Calculated properties

At the DFT-r2SCAN level, WTi2SiC4 [P3m1] shows a N(E) within ~0.4 eV of EF of 0.329 states/eV per atom.
According to DFT-HSE06, a substitutional vanadium impurity at the zirconium site in Zn2Rh3Zr [P-3m1, no. 164] (1 in 6) (remark: doubtful: it includes the strain energy of another functional's geometry) has a substitution energy of 1.41 eV.
According to r²SCAN+D3(BJ), a (100)-oriented TlNa2PO4 surface [I-42m, no. 121] (5.6 Å film) has a surface energy of 0.57 J/m2.
According to DFT-PBEsol, Y2Co2Zn [Immm] has a Debye temperature from elastic constants of 307.4 K.
At the r²SCAN+SOC level, C substituting for B in Ca2IrB [R3m] (1 in 13) shows a N(E) within ~0.4 eV of EF of 0.566 states/eV per atom.
According to MACE-MPA-0 (machine-learned potential), a (100)-oriented GaFe5 surface [Cmmm, no. 65] (7.8 Å film) has a surface energy of 2.16 J/m2.
At the DFT-r2SCAN level, Ga_Sn (site 2 of 2) in Sn3Pd12Ta [P4/mmm, no. 123] (1 in 6) shows a substitution energy of -0.16 eV.
According to DFT-HSE06, Al12NbTaTi2 [P4/mmm, no. 123] has a N(E) within ~0.4 eV of EF of 0.236 states/eV per atom, a Voigt–Reuss–Hill shear modulus of 107.3 GPa, a Young's modulus E in the Hill approximation of 250.8 GPa, an elastic tensor component C11 of 238.2 GPa, an elastic tensor component C12 of 100.6 GPa and an elastic tensor component C13 of 48.19 GPa.